Calculated properties

tetragonal Pt₂Li₅Si [P-4m2]
functional: DFT (r2SCAN)
platinum 5d density of states at the Fermi energy per eV per platinum atom: 0.21
silicon 3p density of states at the Fermi energy per eV per silicon atom: 0.67